Cs2GeCl6, (111) film, slab thickness of about 11 Å
functional: HSE06
CBM depth below vacuum: 3.84 eV

thortveitite-type Cd2V2O7, (1 1 0) surface plane, 5.5 Å slab
functional: PBE
CBM depth below vacuum: 4.70 eV

tetradymite-type Bi2Se2Te, sheet, 3 layers thick
functional: r2SCAN
CBM depth below vacuum: 4.75 eV

BiSb (space group #160), (11-20) surface plane, 11.0 Å slab
functional: HSE06
remark: doubtful: the step to a band edge, which was taken from another method's bands, may not hold here
CBM depth below vacuum: 4.19 eV

ordered AlP0.5As0.5 (space group #160), (11-20) surface plane, 7.9 Å slab
functional: r2SCAN
CBM depth below vacuum: 4.29 eV

ordered Ga0.5Al0.5P (space group #156), (11-20) surface plane, 7.8 Å slab
functional: PBEsol
CBM depth below vacuum: 3.88 eV

ordered Mg0.5Zn0.5O (space group #160), (11-20) surface plane, 4.8 Å slab
functional: PBEsol
CBM depth below vacuum: 3.53 eV

ordered PbS0.5Se0.5 (space group #31), (1 0 0) surface plane, 6.4 Å slab
functional: LDA
CBM depth below vacuum: 4.23 eV

antiferrodistortive SrTiO3, (1 0 0) surface plane, 11.0 Å slab
functional: r2SCAN
CBM depth below vacuum: 3.59 eV
experimental value: SrTiO3 (Pm-3m): electron affinity 3.9 eV

rutile HfO2 (space group #136), (0 0 1) surface plane, 8.0 Å slab
functional: LDA
CBM depth below vacuum: 2.42 eV
experimental value: HfO2 (phase not stated): electron affinity 2.7 eV

Li2GeO3 (space group #36), (1 0 0) surface plane, 4.8 Å slab
functional: HSE06@PBE
CBM depth below vacuum: 1.95 eV

TiGeO4 (space group #14), (0 0 1) surface plane, 4.9 Å slab
functional: optB88-vdW
CBM depth below vacuum: 4.90 eV

YZnAsO (space group P4/nmm), (100) surface, 7.9 Å film
functional: PBE
CBM depth below vacuum: 2.70 eV

ordered Ge0.5Si0.5O2 (space group #65), (0 1 0) surface plane, 12.4 Å slab
functional: PBE
CBM depth below vacuum: 5.70 eV

α-TiNI, sheet, 1L
functional: SCAN
CBM depth below vacuum: 5.40 eV

ordered HgS0.5Se0.5 (space group #156), (11-20) surface plane, 6.4 Å slab
functional: HSE06
CBM depth below vacuum: 4.18 eV

ordered W0.8Mo0.2S2 (space group #8), sheet, 1L
functional: HSE06+D3(BJ)-ATM
CBM depth below vacuum: 3.72 eV

SnSi2Ge3 (space group #8), (0 1 0) surface plane, 8.1 Å thick hydrogen-passivated film
functional: HSE06
CBM depth below vacuum: 3.13 eV

SnSb2Te4, neutral Te vacancy (6-fold site) in a sheet, 28-atom cell
functional: PBEsol
remark: doubtful
CBM depth below vacuum: 4.31 eV

WMoS2Se2 (space group Pm), sheet, 1 layer
functional: PBE+D3(BJ)
CBM depth below vacuum: 3.80 eV

InBi (space group F-43m), (110) surface, 4.7 Å film
functional: LDA
CBM depth below vacuum: 3.86 eV

Y2HfSiO7 (space group #8), (0 1 0) surface plane, 9.2 Å slab
functional: PBE
CBM depth below vacuum: 1.77 eV

W4S3O5, neutral vacant S site (site 1 of 2) in a sheet, 36-atom simulation cell
functional: PBEsol
remark: doubtful
CBM depth below vacuum: 4.39 eV

Al2SiO5 (space group #63), (0 0 1) surface plane, 13.6 Å slab
functional: PBE
CBM depth below vacuum: 2.80 eV

InBP2 (space group #156), (11-20) surface plane, 3.7 Å slab
functional: PBEsol
CBM depth below vacuum: 4.56 eV

ordered BiSbSe1.75S0.25Te, sheet
functional: PBEsol
remark: doubtful
CBM depth below vacuum: 4.73 eV

In2GaP3 (space group Imm2), (010) surface, 12.1 Å film
functional: WC
CBM depth below vacuum: 3.92 eV

CuGaS2 (space group #156), (11-20) surface plane, 7.5 Å slab
functional: PBEsol
CBM depth below vacuum: 4.18 eV

Sb2Se3 (space group #62), sheet, 1L
functional: PBE+D3(BJ)
CBM depth below vacuum: 4.36 eV
experimental value: Sb2Se3 (Pnma): electron affinity 4.15 eV

In3AsSb2 (space group #44), (0 1 0) surface plane, 13.8 Å slab
functional: PBE+D3
CBM depth below vacuum: 4.25 eV

Ta2O5 (space group #59), (0 1 0) surface plane, 13.0 Å slab
functional: rev-vdW-DF2
CBM depth below vacuum: 4.77 eV
experimental value: Ta2O5 (phase not stated): electron affinity 3.3 eV

ordered Zr0.5Ti0.5O2 (space group #7), (0 1 0) surface plane, 14.9 Å slab
functional: LDA
CBM depth below vacuum: 4.61 eV